Computed values

Formula, Symmetry, Case, Method, Remark, Eigenvalue of A(²⁹Si) closest to zero [MHz], ²⁹Si principal hyperfine coupling constant (intermediate in magnitude) [MHz], ²⁹Si principal hyperfine coupling constant of largest magnitude [MHz]
diamond cubic elemental silicon, -, "Zn substitutional (Zn_Si), charge 0, spin 1, about C3v symmetry, nucleus: Si with 4 Si at 2.33 to 2.36 Å, 3.95 Å from the atom with the most spin, mean of 3 alike", HSE06 hybrid DFT, the ground state is unsure; sensitive to the k-mesh; the isotropic part lacks core polarization, 1.85, 3.65, 4.50
4H-SiC, P63mc, "Si on C's site next to interstitial H, 4H polytype, charge 0, spin 1/2, on the hexagonal site of C, about Cs symmetry, nucleus: Si with 1 H at 1.66 Å and 4 Si at 2.15 to 2.19 Å, part of the defect, 1.66 Å from the atom with the most spin", HSE06 hybrid DFT, this charge is never the stable one; the isotropic part lacks core polarization, -18.1, -23.4, -53.6
beta-trisilicon tetranitride, -, "Pt incorporated on the Si sublattice (Pt_Si), charge -1, spin 1/2, about C1 symmetry, nucleus: Si with 4 N at 1.66 to 1.74 Å, 3.11 Å from the atom with the most spin", HSE06 hybrid DFT, the isotropic part lacks core polarization, -4.55, -5.04, -7.52
hafnium(IV) silicate, I4_1/amd, "vacancy–H defect pair (V_O–H_i), charge 0, spin 1/2, about Cs symmetry, nucleus: Si with 4 O at 1.62 Å, 7.27 Å from the atom with the most spin", HSE06 hybrid DFT, this charge is never the stable one; the isotropic part lacks core polarization, -13.8, -13.8, -16.1